Computed values

- a-Ge15Sb18Se67: r²SCAN+rVV10 (remark: a learned potential made the glass) harmonic specific heat at 500 K 0.286 kJ/(kg K), harmonic specific heat at 600 K 0.287 kJ/(kg K)
- a-Si0.69P0.21Al0.1O2.055: r²SCAN+rVV10 (remark: a learned potential made the glass) harmonic specific heat at 500 K 0.967 kJ/(kg K), harmonic specific heat at 600 K 1.03 kJ/(kg K)
- a-Si0.55Sr0.24Na0.21O1.445: r²SCAN+rVV10 (remark: a learned potential made the glass) high-frequency dielectric constant ε∞ 2.47, static relative permittivity 7.44
- a-Al0.5Si0.5OxNy (N/(N+O) = 0.27): HSE06 (remark: a learned potential made the glass) calculated band gap Eg including band-tail states 4.588 eV
- a-Si0.73Mg0.27OxNy (N/(N+O) = 0.73): r²SCAN+rVV10 (remark: a learned potential made the glass; this method failed its lab check; its conductivities tend to be low) AF thermal conductivity at room temperature 1.31 W/mK, thermal diffusivity a (T = 300 K) 0.599 mm²/s
- Ni67Si33 metallic glass: r2SCAN (remark: a learned potential made the glass) volumetric mass density 7.341 g/cc, mean coordination 11.863, mean bond length ⟨d⟩ 2.476 Å, formation energy per atom (E_form) -0.404 eV/atom
- a-As50Sb7Sn10Te33: r²SCAN+rVV10 (remark: a learned potential made the glass; this method failed its lab check; its conductivities tend to be low) κAF(600 K) 0.158 W/mK
- a-Si0.58Mg0.34Ca0.08OxNy (N/(N+O) = 0.24): r²SCAN+rVV10 (remark: a learned potential made the glass; this method failed its lab check; its conductivities tend to be low) AF thermal conductivity at room temperature 1.06 W/mK, thermal diffusivity a (T = 300 K) 0.500 mm²/s
- a-Zn0.78In0.22O1.11: r²SCAN+rVV10 (remark: a learned potential made the glass) harmonic specific heat at 500 K 0.515 kJ/(kg K), harmonic specific heat at 600 K 0.528 kJ/(kg K)
- a-Ge14Se50Te36: r²SCAN+rVV10 (remark: a learned potential made the glass) average Z*(Ge) 2.48 e, average Z*(Se) -1.06 e, average Z*(Te) 0.51 e
- a-Si0.4N0.4O0.2, oxygen vacancy defect: HSE06 (remark: this method missed its lab check in oxides; a learned potential made the glass; only 4 of 12 sites gave a value) site-to-site standard deviation of the vertical transition level (0 → -1) relative to the valence band maximum 0.61 eV
- a-Ti0.35Te0.65O2: r²SCAN+rVV10 (remark: a learned potential made the glass; this method failed its lab check; its conductivities tend to be low) κAF(600 K) 0.755 W/mK
- amorphous Al51Hf49 oxide: r²SCAN+rVV10 (remark: a learned potential made the glass; this method failed its lab check; its conductivities tend to be low) κAF(100 K) 0.371 W/mK, κAF(150 K) 0.550 W/mK, κAF(200 K) 0.695 W/mK, κAF(250 K) 0.806 W/mK, κAF(400 K) 0.996 W/mK, κAF(500 K) 1.06 W/mK
- a-O0.6667Si0.3333, indium replacing silicon, site-averaged: HSE06 (remark: this method failed its lab check; a learned potential made the glass; HSE06 spreads holes too much in silica; often metastable) trap level Et − Ev (−1/−2) 7.83 eV, trap depth Ec − Et (−1/−2) -0.34 eV
- a-Zr0.63Zn0.37O1.63: r2SCAN (remark: a learned potential made the glass) static relative permittivity 20.437
- a-Al0.49Y0.24Hf0.18Zr0.09O1.635: r²SCAN+rVV10 (remark: a learned potential made the glass) harmonic specific heat at 100 K 0.172 kJ/(kg K), harmonic specific heat at 150 K 0.272 kJ/(kg K), harmonic specific heat at 200 K 0.353 kJ/(kg K), harmonic specific heat at 250 K 0.417 kJ/(kg K), harmonic specific heat at room temperature 0.465 kJ/(kg K), harmonic specific heat at 400 K 0.529 kJ/(kg K)